First-principles data

DFT (r2SCAN) run on Hf4ZnC2 (Cmcm, No. 63) finished: formation energy = -0.72 eV/atom